Calculated properties

Calculations on Sc3Fe [Cmcm] with r²SCAN yield a largest atomic moment of 2.04 μB, a magnetisation of 0.00 T, a size of the spin polarisation at Fermi level of 0.00 % and a lead of parallel spins over the best other order of -55 meV per magnetic atom. Calculations on sulvanite-type copper tantalum telluride with r²SCAN+rVV10, harmonic yield a root-mean-square displacement of Te along one axis at 298 K by r2SCAN with dispersion forces of 0.1009 Å. Calculations on praseodymium monosilicide (PrSi) [#62] with a calculation of the electrons' pair interaction (RPA screening on LDA's bands) yield a screened Coulomb repulsion μ of 0.33. With r²SCAN+rVV10, we obtain for a (100)-oriented Ga2InTe3 surface [#12] an ionization energy of 4.43 eV.